Simulation summary

CsAuF6 (R-3) / r2SCAN meta-GGA / band-gap shift per unit pressure -19.5 meV/GPa / theoretical volume deformation potential of the band gap a_V 0.29 eV / theoretical volume deformation potential of the minimum direct band gap 0.29 eV / bulk modulus (K) 15.0 GPa
Ca2Pt3O8 (C2/m) / r2SCAN meta-GGA / band-gap shift per unit pressure 9.1 meV/GPa / theoretical volume deformation potential of the band gap a_V -1.17 eV / theoretical volume deformation potential of the minimum direct band gap -1.31 eV / bulk modulus (K) 128 GPa
AgMnSnS4 (Imma) / r2SCAN meta-GGA / band-gap shift per unit pressure -22.4 meV/GPa / theoretical volume deformation potential of the band gap a_V 1.54 eV / theoretical volume deformation potential of the minimum direct band gap 1.49 eV / d ln μ/d ln V of the magnetic moment μ 0.42 / bulk modulus (K) 68.9 GPa
Sr4Nb2O9 (P-1) / r2SCAN meta-GGA / band-gap shift per unit pressure -20.4 meV/GPa / theoretical volume deformation potential of the band gap a_V 2.37 eV / bulk modulus (K) 116 GPa